First-principles data

| Crystal | System | Functional | Remark | Result |
|---|---|---|---|---|
| (-111) facet of monoclinic HfO2 hydroxylated to 2.3 terminal and 2.3 bridging OH sites per nm² | band of the symmetric Hf-O stretch of OH bonded to two Hf (mixed with the bend of OH bonded to two Hf; Hf-O stretch of OH bonded to two Hf; 2 modes per cell) at the reacting site before the step O-H* + O-HfCl3* → (O)2HfCl2* + HCl (earlier: HfCl4 binds at O-H and loses Cl as HCl), 1.3 nm² supercell | r2SCAN+rVV10 | such values missed their lab check in r2SCAN+rVV10; less sure, as it couples to atoms that were held | lowest harmonic frequency in the band 488 1/cm; harmonic vibrational frequency of the band's highest mode 493 1/cm |
| GaN(10-10), with one NH2 on each top Ga and one H on each top N | band of the umbrella of CH3 bonded to Si (3 modes per cell) at the reacting site after the step N-H* + SiMe3(NMe2) → N-SiMe3* + HNMe2, 1.0 nm² cell | r2SCAN+rVV10 | the product may have lower forms | lowest harmonic frequency in the band 1259 1/cm; harmonic vibrational frequency of the band's highest mode 1271 1/cm |
| Ru(0001), with a quarter layer of O in hcp hollows (2×2) | band of the symmetric N-C stretch of CH3 bonded to N (4 modes per cell) at the reacting site after the step Ti(NMe2)4 → Ti(NMe2)3* + NMe2*, 1.0 nm² cell | r2SCAN+rVV10 | such values missed their lab check in r2SCAN+rVV10; the product may have lower forms | lowest harmonic frequency in the band 924 1/cm; harmonic vibrational frequency of the band's highest mode 969 1/cm |
| otherwise hydrogen-covered silicon (110) face | band of the symmetric C-H stretch of CH3 bonded to Ga (mixed with the symmetric C-H stretch of CH3 bonded to Si; 2 modes per cell) at the reacting site after the step Ga(CH3)3(g) → Ga(CH3)2* + CH3* (at two bonded surface atoms (bare Si and bare Si)), 1.3 nm² supercell | r2SCAN+rVV10 | the product may have lower forms | lowest harmonic frequency in the band 3003 1/cm; harmonic vibrational frequency of the band's highest mode 3014 1/cm |
| α-cristobalite SiO2(101) surface with 2.4 trimethylsiloxy and 2.4 OH groups per nm² | band of the Hf-Cl stretch of Cl bonded to Hf (2 modes per cell) at the reacting site after the step O-H* + HfCl4 → O-HfCl3* + HCl, 1.6 nm² supercell | r2SCAN+rVV10 | such values missed their lab check in r2SCAN+rVV10; one of several forms of this termination; the product may have lower forms; less sure, as it couples to atoms that were held | lowest harmonic frequency in the band 370 1/cm; harmonic vibrational frequency of the band's highest mode 393 1/cm |
| OH/4H-SiC(0001) (1 ML, Si on-top sites) | band of the antisymmetric C-H stretch of CH3 bonded to N (the higher in wavenumber of 2 such; 4 modes per cell) at the reacting site after the step O-H* + Hf(NMe2)4 → O-Hf(NMe2)3* + HNMe2, 1.0 nm² supercell | r2SCAN+rVV10 | an idealized termination; the product may have lower forms | lowest harmonic frequency in the band 3064 1/cm; harmonic vibrational frequency of the band's highest mode 3099 1/cm |
| bare a-InGaZnO4 | band of the antisymmetric C-H stretch of CH3 bonded to Al (4 modes per cell) at the reacting site before the step AlMe2* → AlMe* + Me* (earlier: AlMe3 monomer dissociates at its bond to Me), 1.2 nm² supercell | r2SCAN+rVV10 | such values missed their lab check in r2SCAN+rVV10; one small patch, and a learned potential made the glass | lowest harmonic frequency in the band 3028 1/cm; harmonic vibrational frequency of the band's highest mode 3071 1/cm; harmonic vibrational frequency for an electric field normal to the surface 3065 1/cm; harmonic frequency ω as probed by a surface-parallel IR field 3060 1/cm |
| adsorbate-free Rh(111) | band of the antisymmetric Co-C stretch of CH bonded to two C and Co (2 modes per cell) at the reacting site after the step CoCp(CO)2 → Co(C5H5)(CO)* + CO*, 1.0 nm² supercell | r2SCAN+rVV10 | such values missed their lab check in r2SCAN+rVV10; the product may have lower forms | lowest harmonic frequency in the band 354 1/cm; harmonic vibrational frequency of the band's highest mode 387 1/cm |